First-principles data

[DFT-r2SCAN] TaN (P-62m): elastic constant (C11) = 566 GPa, elastic constant (C12) = 221 GPa, elastic constant (C13) = 168 GPa, elastic constant (C33) = 702 GPa, elastic constant (C44) = 204 GPa